Computed values

Y3ScC2 [R-3m]
functional: HSE12s
calculated E_g: 0.00 eV

lanthanum scandium indium nitride (LaSc2InN) [P4/mmm]
functional: r2SCAN meta-GGA
calculated E_g: 0.00 eV

Cd2MgS2Se [Imm2], external pressure of 2 GPa
functional: r2SCAN meta-GGA
calculated E_g: 2.01 eV

FeC2N2SeS [Cm]
functional: HSE06 hybrid DFT
remark: not the ground state
calculated E_g: 2.46 eV